{"formula": "NH3 adsorbed on O-precovered Ru(0001) with 11.8 O atoms per nm²", "case": "simulation cell of 1.02 nm² in the surface plane", "xc": "rev-vdW-DF2", "nearest-neighbour N_ads–Ru_surf distance [angstrom]": 2.18, "N–H bond length in the adsorbate [angstrom]": 1.03}
{"formula": "the aqueous conversion of [Ti(OH)3(H2O)3]⁺ (distorted octahedral, singlet) to [Ti(OH)3(H2O)2]⁺ (trigonal bipyramidal, singlet)", "case": "balanced by liquid water", "xc": "ωB97M-V/SMD//B3LYP-D4 with no outer waters", "remark": "not checked against measurements", "standard ΔG at 25 °C [kJ mol⁻¹]": 16.8}
{"formula": "rutile stannic oxide", "case": "Fe atom occupying a Sn lattice site, charge +1, spin 3/2, about D2h symmetry, nucleus: Fe with 6 O at 1.90 to 1.93 Å, part of the defect and with the most spin", "xc": "r2SCAN on HSE06 geometries", "remark": "transition-metal guests' couplings missed their lab check; the ground state is unsure; the orbital term is left out, and may be large", "A_iso(⁵⁷Fe) [MHz]": -12.5, "anisotropic ⁵⁷Fe hyperfine coupling constant b (A∥ = a + 2b) [MHz]": 0.61}
{"formula": "(CH3)2NNH2* dissociation into N(CH3)2* and NH2* on the N/Ti-terminated TiN(100) surface", "xc": "rev-vdW-DF2", "remark": "this method missed its lab check", "activation energy from the adsorbed reactant [eV]": 0.41, "TS energy vs. gas-phase reactant [eV]": -0.74}
{"formula": "gaseous SiCl2(NMe2)⁻", "case": "singlet, anion of: dichloro(dimethylamido)silicon", "xc": "ωB97X-D3(BJ)", "zero point energy (ZPE) [eV]": 2.319}
{"formula": "coherently strained Pd on Nb(110)", "xc": "RPBE", "remark": "the same calculation in r2SCAN+rVV10 missed its lab check on wetting; this method wrongly makes the bulk metal magnetic", "formation energy per atom of monolayer 1 relative to the unstrained bulk metal (negative = wetting) [eV]": -1.01, "energy per atom to add ML 2, referenced to strain-free bulk metal [eV]": 0.25, "energy per atom to add ML 3, referenced to strain-free bulk metal [eV]": 0.13, "excess surface energy of the monolayer-covered substrate over the bare substrate, bulk-metal reference [J m-2]": -2.07}
{"formula": "4H-carborundum", "sg": "#186", "case": "Rh atom occupying a C lattice site, site 2a, first coordination shell 4 × Si, average site–Si distance 1.89 Å", "xc": "DD-RSH-CAM", "highest stable defect charge state [e]": 1, "lowest stable defect charge state [e]": -1}
{"formula": "a Ga vacancy with added H near the interface of amorphous HfO2 on amorphous InGa3Zn2O8", "case": "3.0 Å into the amorphous InGa3Zn2O8 from interface 1", "xc": "TASK", "remark": "one site in one model; the passivant doesn't stay bonded at the defect; includes a wider rearrangement of the stack; its depth differs with its charge; the same calculation in HSE06 missed its lab check", "(+1/-2) charge transition level above the VBM of amorphous InGa3Zn2O8 [eV]": 1.11}